We ran r2SCAN on Sc2Zn3Ga (space group Pmm2, #25) and found that its field gradient Vzz (Ga) is 7.83 ×10²¹ V/m², its field gradient's asymmetry (Ga) is 0.07, its quadrupole coupling size (Ga) is 32.4 MHz and its highest NQR line (Ga) is 16.2 MHz.

We ran r2SCAN+rVV10 on La4CSeS2 (space group P2/m, #10) and found that its field gradient Vzz (C) is 0.16 ×10²¹ V/m², its field gradient's asymmetry (C) is 0.94, its field gradient Vzz (Se) is -1.04 ×10²¹ V/m² and its field gradient's asymmetry (Se) is 0.18.

We ran r2SCAN on LaPd2H3 (space group Cc, #9) and found that its field gradient Vzz (La) is -10.3 ×10²¹ V/m², its field gradient's asymmetry (La) is 0.93, its quadrupole coupling size (La) is 51.2 MHz and its highest NQR line (La) is 9.96 MHz.

We ran r2SCAN on Er2MoO6 (space group C2/c) and found that its field gradient Vzz (Mo) is 9.41 ×10²¹ V/m², its field gradient's asymmetry (Mo) is 0.91, its quadrupole coupling size (Mo) is 5.00 MHz and its highest NQR line (Mo) is 1.34 MHz.

We ran r2SCAN on Ti6C3O2N (space group C2/m, #12) and found that its field gradient Vzz (O) is -0.51 ×10²¹ V/m², its field gradient's asymmetry (O) is 0.34, its quadrupole coupling size (O) is 0.318 MHz, its highest NQR line (O) is 0.093 MHz, its field gradient Vzz (N) is -0.45 ×10²¹ V/m² and its field gradient's asymmetry (N) is 0.70.

We ran r2SCAN on MgIr2Ga (space group P4/mmm, #123) and found that its field gradient Vzz (Mg) is 0.49 ×10²¹ V/m², its field gradient's asymmetry (Mg) is 0.00, its quadrupole coupling size (Mg) is 2.34 MHz, its highest NQR line (Mg) is 0.701 MHz, its field gradient Vzz (Ga) is -1.72 ×10²¹ V/m² and its field gradient's asymmetry (Ga) is 0.00.

We ran r2SCAN on Zr2AlSi3 (space group Amm2, #38) and found that its field gradient Vzz (Al) is -1.61 ×10²¹ V/m², its field gradient's asymmetry (Al) is 0.01, its quadrupole coupling size (Al) is 5.69 MHz and its highest NQR line (Al) is 1.71 MHz.

When CdInF5 (space group C2/c, #15) is calculated with r2SCAN, the field gradient Vzz (Cd) is -9.09 ×10²¹ V/m², the field gradient's asymmetry (Cd) is 0.04, the field gradient Vzz (In) is 9.09 ×10²¹ V/m², the field gradient's asymmetry (In) is 0.38, the quadrupole coupling size (In) is 170 MHz and the highest NQR line (In) is 27.9 MHz.

When MgPdSn2 (space group P21/m, #11) is calculated with r2SCAN, the field gradient Vzz (Mg) is -1.62 ×10²¹ V/m², the field gradient's asymmetry (Mg) is 0.74, the quadrupole coupling size (Mg) is 7.80 MHz, the highest NQR line (Mg) is 2.15 MHz, the field gradient Vzz (Pd) is -1.24 ×10²¹ V/m² and the field gradient's asymmetry (Pd) is 0.70.

When Li3SrVN3 (space group R-3, #148) is calculated with r2SCAN, the field gradient Vzz (N) is 3.22 ×10²¹ V/m², the field gradient's asymmetry (N) is 0.72, the quadrupole coupling size (N) is 1.59 MHz and the highest NQR line (N) is 1.48 MHz.

We ran r2SCAN on Sr2Pd2Pb (space group C2/c) and found that its field gradient Vzz (Sr) is 4.87 ×10²¹ V/m², its field gradient's asymmetry (Sr) is 0.91, its quadrupole coupling size (Sr) is 35.9 MHz, its highest NQR line (Sr) is 5.56 MHz, its field gradient Vzz (Pd) is 10.6 ×10²¹ V/m² and its field gradient's asymmetry (Pd) is 0.38.

When Mn4Se3S2 (space group C2/m, #12) is calculated with r2SCAN, the field gradient Vzz (S) is 3.98 ×10²¹ V/m², the field gradient's asymmetry (S) is 0.82, the quadrupole coupling size (S) is 6.68 MHz and the highest NQR line (S) is 3.70 MHz.